Formula  Symmetry  System  Theory  Result  measured
VNi2Be  P4/mmm  -  r2SCAN meta-GGA  bulk elastic modulus 213 GPa  -
CsScSe2O8  P-3  -  HSE06 hybrid DFT  calculated smallest direct band-gap energy Eg,dir 6.50 eV; density 3.48 g cm⁻³; formation energy with respect to competing phases -40 meV per atom  -
KFeO2  P212121  -  r2SCAN+U  magnetic moment per atom 0.00 μB/atom  -
SiO2  P61  -  r2SCAN meta-GGA  magnetic moment per atom 0.00 μB/atom  -
VNaCs2O4  P21/m  -  GGA-PBE  density 4.13 g cm⁻³; formation energy with respect to competing phases -42 meV per atom; atomisation energy per atom 4.73 eV/atom  -
CaTiN2  R-3m  -  GGA-PBE  ΔHf -1.35 eV/atom  -
CsCl-type CoZr  -  spin-paired calculation  r2SCAN meta-GGA  density 7.89 g cm⁻³; atomisation energy per atom 5.33 eV/atom; DOS(EF) 1.16 per eV per atom  CoZr (Pm-3m): density = 7.7 g/cm³
PaU3Sb5  P63/mcm  -  r2SCAN+rVV10  cell volume per atom 27.1 Å^3/atom  -
AuLuS2  P21/c  -  r2SCAN meta-GGA  shear modulus 16 GPa; modulus of elasticity in tension 45 GPa  -
Mn2OSe  Pna21  -  a test of r2SCAN's magnetic order (no splitting calculated)  average altermagnetic splitting ⟨ΔE⟩ from HSE06 0.000 eV  -
ScCsI3  P63/mmc  -  HSE06 hybrid DFT  calculated VBM–CBM gap 0.00 eV  -
TlMgLu(21-31) surface  P-62m  -  r2SCAN meta-GGA  surface energy 1.12 J/m2  -
SnPbCs2  Cc  -  r2SCAN+rVV10  ΔHf -0.41 eV/atom  -
BaRaTe2  R-3m  -  HSEsol  magnetic moment per atom 0.00 μB/atom  -
CoWOF6  Cmc21  -  GGA-PBE  density 4.71 g cm⁻³; formation energy with respect to competing phases 41 meV per atom; atomisation energy per atom 4.89 eV/atom  -
ScCuS2  P3m1  -  HSE06 hybrid DFT  ΔHf -1.49 eV/atom  -